Calculated properties

| compound | symmetry | method | remark | ΔE relative to the I41md configuration [meV per atom] |
|---|---|---|---|---|
| IrAlO₄ | P-42₁m, No. 113 | TM | doubtful: it includes the strain energy of another functional's geometry | 10.09 |